Task: estimate the r2SCAN+rVV10 result for Sr3AlSb3 (space group Cmce) (at 300 K).
Answer: cubic-to-harmonic force ratio in percent at classical thermal displacements 20, four-phonon share of heat-carrying phonon scattering in per cent 7 and coherences' conductivity κ_C as a percentage of total lattice thermal conductivity 11

Q: What does r2SCAN+U give for Mg3Ni5O8 (space group R-3m)?
A: The rms vibrational amplitude of magnesium in the c direction at 298 K is 0.066 angstrom, the 298 K rms displacement ⟨u_⊥c²⟩^(1/2) of magnesium atoms is 0.064 angstrom, the rms vibrational amplitude of nickel in the c direction at 298 K is 0.059 angstrom, the 298 K rms displacement ⟨u_⊥c²⟩^(1/2) of nickel atoms is 0.059 angstrom, the rms vibrational amplitude of oxygen in the c direction at 298 K is 0.065 angstrom and the 298 K rms displacement ⟨u_⊥c²⟩^(1/2) of oxygen atoms is 0.065 angstrom.

Q: What does DFT-r2SCAN give for hexagonal RbZnF3 (space group P63/mmc) (at 300 K)?
A: The median free path of the heat carriers is 14 nm, the median v_g of heat-carrying phonons is 2.4 km/s and the median τ of heat-carrying phonons is 5.2 ps.

Task: estimate the DFT-r2SCAN result for potassium neptunium oxide (K3NpO4) (space group P2/c, #13).
Answer: √⟨u_a²⟩ of O at 298 K 0.104 angstrom, rms vibrational amplitude of O in the b direction at 298 K 0.102 angstrom and rms vibrational amplitude of oxygen in the c direction at 298 K 0.105 angstrom